First-principles data

formula	system	theory	q_Bader(Y) for one atom 4.7 Å from the defect center [e]	q_Bader(Y) for one atom 4.8 Å from the defect center [e]	q_Bader(Y) for one atom 5.5 Å from the defect center [e]
cubic yttrium sesquioxide	Hᵢ-N_O pair, net charge 0 e	DFT-r2SCAN	2.21	2.19	2.21